Crystal, System, Method, Remark, Smallest-magnitude principal value of the ⁸⁹Y hyperfine tensor [MHz], Intermediate-magnitude principal component of A(⁸⁹Y) [MHz], Yttrium-89 principal hyperfine coupling of greatest magnitude [MHz]
bixbyite yttrium oxide, "substitutional nitrogen on the oxygen site neighboring an oxygen vacancy (NO–VO), charge +2, spin 1/2, about C1 symmetry, nucleus: Y with 5 O at 2.22 to 2.34 Å and 1 N at 2.39 Å, 2.39 Å from the atom with the most spin", HSE06, the isotropic part lacks core polarization, 3.60, 5.48, 5.64